Simulation summary

| compound | system | theory | remark | IP [eV] |
|---|---|---|---|---|
| In5GaTe2Se4 | sheet, -3% biaxial strain in its plane | PBEsol | doubtful | 5.11 |